Simulation summary

transition-state theory on ωB97M-V//r2SCAN+rVV10 gives the reaction PhPO3H2 → PC6H6O3* + H* (PhPO3H2 = phenylphosphonic acid) on amorphous Al<sub>2</sub>O<sub>3</sub> surface bearing 7.2 OH groups per nm² (1.11 nm² periodic slab, gas held at 10 Pa) (remark: r2SCAN+rVV10 missed its lab check on sticking probabilities; includes a surface proton's move; no saddle was found; one patch of a glass that a learned potential made; the slab has a lower form) a log10(r<sub>fwd</sub> / s⁻¹) per site at 250 °C, reverse reaction neglected of 4.3.